DFT results

formula	symmetry	system	method	remark	formation energy E_f [eV]
tetragonal MgZr3Pd12	P4/mmm, tetragonal	v(Pd)^0 center (site 2 of 5), 32 atoms per supercell, pure elements as reference	PBEsol	-	2.39
rhombohedral Hf2NbCr2C5	R3m, rhombohedral	Nb(Hf)^0 center (site 1 of 2), 40 atoms per supercell, pure elements as reference	PBEsol	doubtful	0.46
tetragonal IrCo3Al4	P4/mmm, tetragonal	Co(Ir)^0 center, 32 atoms per supercell, pure elements as reference	LDA	doubtful: it includes the strain energy of another functional's geometry	0.71
LuTaO4	P21/c	neutral Ta interstitial, 48-atom cell, from the pure elements	PET-OMat-S (machine-learned potential)	-	4.42
monoclinic In3GaAl4Sb8	Pm, monoclinic	v(Sb)^0 center (site 3 of 8), 32 atoms per supercell, pure elements as reference	r2SCAN+D4	-	2.39
tetragonal SrRuP	P4/nmm, tetragonal	v(P)^0 center, 24 atoms per supercell, pure elements as reference	r2SCAN+rVV10	-	5.13
tetragonal Sr2MgCu3As4	P-4m2, tetragonal	v(As)^0 center (site 1 of 3), 40 atoms per supercell, pure elements as reference	PET-OMat-S (machine-learned potential)	-	0.67
tetragonal Zr4TaN4	I4/m, tetragonal	Ta(Zr)^0 center, 36 atoms per supercell, pure elements as reference	HSE06	doubtful: it includes the strain energy of another functional's geometry	1.47
zinc-blende BN	-	F(i)^0 center, 54-atom cell, B-rich growth conditions	r2SCAN	-	9.97
W2STe3	Pmn21	neutral S-on-W antisite (next to 6 Te), 24-atom cell, from the pure elements	r2SCAN+rVV10	-	2.05
TaPt2SSe5	P3m1	neutral Se vacancy (site 5 of 5), 36-atom cell, from the pure elements	rVV10	-	1.59
orthorhombic Pd5Te	Cmmm, orthorhombic	v(Te)^0 center, 36-atom cell, Pd-rich growth conditions	PBEsol	-	1.45
trigonal NbMo3SSe7	P3m1, trigonal	Cu(i)^0 center, 36 atoms per supercell, pure elements as reference	r2SCAN+rVV10	-	0.34
triclinic In4GaAl2As7	P1, triclinic	v(As)^0 center (site 3 of 7), 28 atoms per supercell, pure elements as reference	LDA	doubtful: it includes the strain energy of another functional's geometry	3.46
orthorhombic Nb13Au3	Amm2, orthorhombic	v(Au)^0 center (next to 3 Au and 11 Nb), 32-atom cell, Nb-rich growth conditions	r2SCAN	-	2.25
trigonal TiSi3TaC5	P3m1, trigonal	v(Ti)^0 center, 40 atoms per supercell, pure elements as reference	MACE-MPA-0 (machine-learned potential)	-	5.21
monoclinic Au8In	C2/m, monoclinic	C(i)^0 center, 27-atom cell, In-rich growth conditions	GAM	doubtful: it includes the strain energy of another functional's geometry	5.96
Mg2Au9Zn	P4/mmm	neutral B interstitial, 24-atom cell, from the pure elements	PBEsol	-	1.77
trigonal Pt7Cu2	P-31m, trigonal	B(i)^0 center, 27-atom cell, Pt-rich growth conditions	PET-MAD-S 1.6 (machine-learned potential)	-	-0.07
hexagonal HfRh6Ge3P	P-6m2, hexagonal	H(i)^0 center, 33 atoms per supercell, pure elements as reference	HSE06	doubtful: it includes the strain energy of another functional's geometry	0.56
trigonal Nb2Sn2S7Se	P3m1, trigonal	S(Sn)^0 center (site 2 of 2), 36 atoms per supercell, pure elements as reference	r2SCAN	doubtful: it includes the strain energy of another functional's geometry	2.99
monoclinic Ti2Nb3Ta2C7	Cm, monoclinic	Ta(Ti)^0 center (site 2 of 2), 42 atoms per supercell, pure elements as reference	HSE06	doubtful: it includes the strain energy of another functional's geometry	0.56
monoclinic Hf6VC7	C2/m, monoclinic	Va(C)^0 center (site 2 of 4), 42 atoms per supercell, pure elements as reference	PET-MAD-S 1.6 (machine-learned potential)	-	1.36
orthorhombic Ba4SeTe3	Cmmm, orthorhombic	v(Ba)^0 center (next to 2 Se and 4 Te), 32 atoms per supercell, pure elements as reference	vdW-DF2	doubtful: it includes the strain energy of another functional's geometry	6.05
Ta2TiO6	P42/mnm	neutral Ta vacancy, 36-atom cell, from the pure elements	HSE06	doubtful: it includes the strain energy of another functional's geometry	0.63
orthorhombic Ta3W2N5	Amm2, orthorhombic	v(W)^0 center (site 2 of 2), 50 atoms per supercell, pure elements as reference	vdW-DF-cx	doubtful: it includes the strain energy of another functional's geometry	-1.26
Sc4AuSeS2	P2/m	neutral Au vacancy, 32-atom cell, from the pure elements	HSE06	doubtful: it includes the strain energy of another functional's geometry	1.47
tetragonal GaAl3N4	I-42m, tetragonal	Al(Ga)^0 center, 40 atoms per supercell, pure elements as reference	r2SCAN+D3(BJ)-ATM	-	-1.89
tetragonal In9Sn2Bi	P4/mmm, tetragonal	In(Sn)^0 center, 24 atoms per supercell, pure elements as reference	HSE06	doubtful: it includes the strain energy of another functional's geometry	-0.17
cubic PdGeTe	P2_13, cubic	Ge(Te)^0 center, 24 atoms per supercell, pure elements as reference	MS-PBEl	doubtful: it includes the strain energy of another functional's geometry	0.95
tetragonal YZrN2	P4/mmm, tetragonal	Zr(Y)^0 center, 32 atoms per supercell, pure elements as reference	TPSS	doubtful: it includes the strain energy of another functional's geometry	-0.24
rhombohedral Co3Cu3S8	R-3m, rhombohedral	Cu(Co)^0 center, 28 atoms per supercell, pure elements as reference	HSE06	doubtful: it includes the strain energy of another functional's geometry	2.42